{"formula": "B4GaN3P2", "sg": "Imm2", "xc": "GFN1-xTB (tight binding)", "remark": "doubtful", "reciprocal of the direction-averaged inverse hole effective mass [mₑ]": 0.690}
{"formula": "CuCdAlS3", "sg": "Cm", "xc": "GGA-PBEsol", "remark": "doubtful", "reciprocal of the direction-averaged inverse hole effective mass [mₑ]": 0.445}